Calculated properties

the reaction AlH(acac)* → Al(acac)* + H* on Al/Cu-terminated η2-CuAl(001) (axes b < c < a) (acac: acetylacetonate) was studied in rev-vdW-DF2 (remark: this method missed its lab check), where its activation barrier relative to the adsorbed reactant equals 1.12 eV.
Within rev-vdW-DF2, CH$_{3}$CH$_{2}$I* dissociation to C$_{2}$H$_{5}$* + I* on N(CH$_{3}$)$_{2}$/Mo(110) with 4.5 N(CH$_{3}$)$_{2}$ species/nm² (1.12 nm² cell) (remark: this method missed its lab check on clean surfaces' barriers; the program warned about an electronic state; the layer rearranges into a higher form than its reference, and a lower one may exist; the barrier may be too low, as DFT didn't follow the whole path) is found to have an activation barrier relative to the adsorbed reactant of 0.07 eV.
the reaction H2* → 2 H* on Ru/Si-terminated CsCl-type RuSi(110) precovered with 14.4 Si per nm² (0.97 nm² cell) was studied in RPBE//rev-vdW-DF2, where its activation barrier relative to the adsorbed reactant equals 1.02 eV and its transition-state energy referenced to the vapour-phase reactant equals 1.03 eV.
the reaction CH3OH* → CH3O* + H* on Ir(111) precovered with 1.9 (EtCp) per nm² (1.61 nm² cell) was studied in optB88-vdW//rev-vdW-DF2 (remark: the same calculation in rev-vdW-DF2 missed its lab check on clean surfaces' barriers), where its activation barrier relative to the adsorbed reactant equals 0.68 eV and its E$_{a}$ of the reverse step, with the products adsorbed apart as the reference equals 0.49 eV.
Within r²SCAN+rVV10//rev-vdW-DF2, the elementary step WCl$_{6}$* → WCl$_{5}$* + Cl* on the Si termination of tetragonal WSi$_{2}$(112) at 18.5 nm⁻² W precoverage (1.24 nm² cell) (remark: the same calculation in rev-vdW-DF2 missed its lab check on clean surfaces' barriers; an adsorbed state may be short-lived; it may split as it lands; the layer is metastable; only an estimate, as no saddle converged) is found to have an activation barrier relative to the adsorbed reactant of 0.07 eV and an E$_{a}$ of the reverse step, with the products adsorbed apart as the reference of 5.03 eV.
Within optB88-vdW//rev-vdW-DF2, the reaction RuH2(PF3)4* → RuH(PF3)4* + H* on Al/Ru-terminated RuAl(110) (remark: the same calculation in rev-vdW-DF2 missed its lab check; a pose with a barely broken bond is lower; an earlier saddle may be higher; further bonds break past the saddle; the top lies below the separated reactants or products) is found to have an activation barrier relative to the adsorbed reactant of -0.01 eV.
Within optB88-vdW//rev-vdW-DF2, the reaction Ti(CH3)(NH3)Cp2* → Ti(CH3)Cp2* + NH3* on N/Ti-terminated TiN(100) (remark: the same calculation in rev-vdW-DF2 missed its lab check) is found to have an activation barrier relative to the adsorbed reactant of 0.33 eV.
SiHCl$_{2}$(ads) → SiHCl(ads) + Cl(ads) on the Rh(100) surface was studied in rev-vdW-DF2 (remark: this method missed its lab check; further bonds break past the saddle), where its activation barrier relative to the adsorbed reactant equals 0.01 eV.
cyclo[C(CH$_{3}$)N(CH$_{3}$)SiHN(CH$_{3}$)]* → SiHN(C(CH$_{3}$)(NCH$_{3}$))(CH$_{3}$)* over the (111)-oriented Ni surface was studied in optB88-vdW//rev-vdW-DF2 (remark: the same calculation in rev-vdW-DF2 missed its lab check; a lower path, on which other bonds change too, may exist), where its activation barrier relative to the adsorbed reactant equals 0.26 eV.
Within optB88-vdW//rev-vdW-DF2, the reaction SiHI2* → SiHI* + I* on Si-terminated Mo5Si3(110) (remark: the same calculation in rev-vdW-DF2 missed its lab check) is found to have an activation barrier relative to the adsorbed reactant of 0.47 eV.
Within rev-vdW-DF2, the decomposition of SiH$_{2}$Cl$_{2}$* into SiHCl$_{2}$* and H* over Si-terminated C54 TiSi$_{2}$(111) with C$_{6}$H$_{6}$ preadsorbed at 1.7 × 10¹⁴ cm⁻² (1.82 nm² cell) (remark: this method missed its lab check on clean surfaces' barriers; it may split as it lands) is found to have an activation barrier relative to the adsorbed reactant of 0.07 eV.
CHCCH$_{2}$O(ads) → CHCCHO(ads) + H(ads) on the Co(0001) surface was studied in rev-vdW-DF2 (remark: this method missed its lab check), where its activation barrier relative to the adsorbed reactant equals 0.59 eV.
Within r²SCAN+rVV10//rev-vdW-DF2, the reaction Ru(cymene)(chd)* → Ru(cymene)* + chd* on Ru(10-11) (chd: 1,3-cyclohexadiene, cymene: p-cymene) (remark: the same calculation in rev-vdW-DF2 missed its lab check; the path may rise further; only an estimate, as no saddle converged) is found to have an activation barrier relative to the adsorbed reactant of 1.32 eV and a transition-state energy referenced to the vapour-phase reactant of -1.18 eV.
Within rev-vdW-DF2, the reaction Sc(N(CH3)2)3* → Sc(N(CH3)2)2* + N(CH3)2* on Al/Sc-terminated Al3Sc(111) precovered with 6.9 CH3 per nm² (2.03 nm² cell) (remark: this method missed its lab check on clean surfaces' barriers; getting through the layer probably has a higher barrier) is found to have an activation barrier relative to the adsorbed reactant of 0.89 eV and a transition-state energy referenced to the vapour-phase reactant of -0.32 eV.
Within rev-vdW-DF2, the dissociation of adsorbed AlH(CH$_{3}$)$_{2}$ into adsorbed AlH(CH$_{3}$) and CH$_{3}$ on the Al/Ir-terminated IrAl(110) surface bearing 2.9 CH$_{2}$CHCH$_{2}$ per nm² (1.02 nm² cell) (remark: this method missed its lab check on clean surfaces' barriers; the barrier may be far too high, as the path may not begin at the reactant's lowest pose) is found to have an activation barrier relative to the adsorbed reactant of 1.18 eV, a transition-state energy referenced to the vapour-phase reactant of -1.67 eV and a TS energy shift, covered minus clean surface, gas-referenced of 0.82 eV.
the surface reaction SiH$_{4}$(ads) → SiH$_{3}$(ads) + H(ads) on Ni/Si-terminated NiSi(111) initially covered with CH$_{2}$CHCH$_{2}$ at 1.7 per nm² (1.16 nm² cell) was studied in r²SCAN+rVV10//rev-vdW-DF2 (remark: the same calculation in rev-vdW-DF2 missed its lab check on clean surfaces' barriers; it may split as it lands), where its activation barrier relative to the adsorbed reactant equals 0.11 eV.